DFT results

With PBE, we obtain for the (100) surface of TiVO4 (space group Pmn21) (8.7 Å film) a mean distance to the nearest neighbour of 1.792 Å, a distance between the film's outermost nuclei of 7.582 Å and a shortest distance between two atoms of 1.749 Å.
Calculations on an Ag3 Au1(112̄0) slab (space group R3̄m) (7.2 Å slab) with PBEsol yield a mean distance to the nearest neighbour of 2.786 Å, a distance between the film's outermost nuclei of 5.611 Å and a shortest distance between two atoms of 2.756 Å.
With PBE, we obtain for a zinc-blende CdTe(110) slab (4.7 Å slab) a mean distance to the nearest neighbour of 2.786 Å, a distance between the film's outermost nuclei of 2.847 Å and a shortest distance between two atoms of 2.786 Å.
Calculations on a 2D form of Nb1 S5 Se1 W2 (space group Cm) (number of layers: 1) with PBE+D3(BJ) yield a mean distance to the nearest neighbour of 2.428 Å, a height between the outermost atoms of 3.304 Å, a lattice constant a of 3.243 Å and a lattice constant b of 16.86 Å.
With PBE, we obtain for the (11-20) surface of CuInS2 (space group P63/mmc) (3.9 Å film) a mean distance to the nearest neighbour of 2.259 Å, a distance between the film's outermost nuclei of 2.539 Å and a shortest distance between two atoms of 2.167 Å.
Calculations on an ordered KCl₀.₅Br₀.₅(101̄0) slab (space group R3̄m) (3.8 Å slab) with LDA yield a mean distance to the nearest neighbour of 2.890 Å, a distance between the film's outermost nuclei of 7.706 Å and a shortest distance between two atoms of 2.770 Å.
Calculations on an ordered GaP₀.₂₅As₀.₇₅(010) slab (space group Cm) (6.0 Å slab) with PBE yield a mean distance to the nearest neighbour of 2.426 Å, a distance between the film's outermost nuclei of 4.561 Å and a shortest distance between two atoms of 2.352 Å.
With PBE, we obtain for a Co1 O1 Pt1 Se1(112̄0) slab (space group R3m) (7.9 Å slab) a mean distance to the nearest neighbour of 2.032 Å, a distance between the film's outermost nuclei of 6.822 Å and a shortest distance between two atoms of 1.854 Å.
Calculations on an orthorhombic IrSi(100) slab (11.1 Å slab) with PBEsol yield a mean distance to the nearest neighbour of 2.383 Å, a distance between the film's outermost nuclei of 9.977 Å and a shortest distance between two atoms of 2.350 Å.
Calculations on a sheet of 2H-WS2 (space group P63/mmc) (3 layers) with rev-vdW-DF2 yield a mean distance to the nearest neighbour of 2.417 Å, a height between the outermost atoms of 15.61 Å and a mean spacing of the layers of 6.228 Å.
Calculations on an O5 Ta2(100) slab (space group Pmmn) (9.7 Å slab) with PBE yield a mean distance to the nearest neighbour of 1.915 Å, a distance between the film's outermost nuclei of 8.671 Å and a shortest distance between two atoms of 1.863 Å.
Calculations on a B3 N1 P2(100) slab (space group Imm2) (7.5 Å slab) with r2SCAN yield a mean distance to the nearest neighbour of 1.666 Å, a distance between the film's outermost nuclei of 6.419 Å and a shortest distance between two atoms of 1.448 Å.
Calculations on an Al1 In2 P3(101̄0) slab (space group P3̄m1) (9.9 Å slab) with PBE yield a mean distance to the nearest neighbour of 2.523 Å, a distance between the film's outermost nuclei of 9.554 Å and a shortest distance between two atoms of 2.333 Å.
Calculations on the (010) surface of BAlN2 (space group Pmn21) (10.1 Å film) with PBEsol yield a mean distance to the nearest neighbour of 1.638 Å, a distance between the film's outermost nuclei of 9.095 Å and a shortest distance between two atoms of 1.535 Å.
Calculations on the (010) surface of RuRhCoAl3 (space group Amm2) (10.3 Å film) with PBEsol yield a mean distance to the nearest neighbour of 2.498 Å, a distance between the film's outermost nuclei of 8.433 Å and a shortest distance between two atoms of 2.460 Å.
Calculations on a bcc Fe(001) slab (space group Im3̄m) (7.0 Å slab) with PBEsol yield a mean distance to the nearest neighbour of 2.403 Å, a distance between the film's outermost nuclei of 5.561 Å and a shortest distance between two atoms of 2.397 Å.